Simulation summary

orthorhombic terbium manganite by rVV10 (remark: in its own antiferromagnetic order; 4f moments left out) → magnetization M 0.00 μB/atom
SrGa2S4 (Fddd) by LDA → theoretical Eg^dir 2.65 eV